First-principles data

formula	system	method	remark	result
AlHCl2(ads) → AlCl2(ads) + H(ads) on IrAl(110) with mixed Al/Ir termination	-	harmonic transition-state theory on r²SCAN+rVV10//rev-vdW-DF2	the same calculation in rev-vdW-DF2 missed its lab check on barriers; a bond is so stretched that an adsorbate may be little more than its pieces	log10 of the forward rate constant in s⁻¹ (200 °C) 11.5; log10 of the forward rate constant in s⁻¹ (300 °C) 11.8; log10 of the forward rate constant in s⁻¹ (400 °C) 12.0
the reaction WOCl2* → WCl2* + O* on Si-terminated tetragonal WSi2(112)	-	harmonic transition-state theory on r²SCAN+rVV10//rev-vdW-DF2	the same calculation in rev-vdW-DF2 missed its lab check on barriers	log10 of the forward rate constant in s⁻¹ (200 °C) 5.5; log10 of the forward rate constant in s⁻¹ (300 °C) 6.7; log10 of the forward rate constant in s⁻¹ (400 °C) 7.6
the reaction iPr-dad* → 2 CH3CH(CH3)NCH* on Al/Co-terminated CoAl(110)	iPr-dad: 1,4-diisopropyl-1,4-diazabutadiene	harmonic transition-state theory on optB88-vdW//rev-vdW-DF2	the same calculation in rev-vdW-DF2 missed its lab check on barriers	log10 of the forward rate constant in s⁻¹ (200 °C) 9.6; log10 of the forward rate constant in s⁻¹ (300 °C) 10.2; log10 of the forward rate constant in s⁻¹ (400 °C) 10.7; log10 of the backward rate constant in s⁻¹ (300 °C, per site at unit coverages) 4.3; log10 of the reaction probability per collision from the gas (300 °C) 0.0
the reaction NH3* + O* → NH2* + OH* on Ru(0001) precovered with 11.8 O per nm²	1.02 nm² cell	harmonic transition-state theory on RPBE//rev-vdW-DF2	-	log10 of the forward rate constant in s⁻¹ (200 °C, per site at unit coverages) -8.3; log10 of the forward rate constant in s⁻¹ (300 °C, per site at unit coverages) -4.7; log10 of the forward rate constant in s⁻¹ (400 °C, per site at unit coverages) -2.1; log10 of the backward rate constant in s⁻¹ (300 °C, per site at unit coverages) 4.1